Crystal	Case	Theory	Effective coordination number of Cl	Mean bond length of Cl [Å]
N/Cl anion-codoped Pca21 ZrO2, N on 3.12% and Cl on 3.12% of the anion sublattice	σ = 0, Zr32O60N2Cl2 supercell	r2SCAN+rVV10	3.1	2.506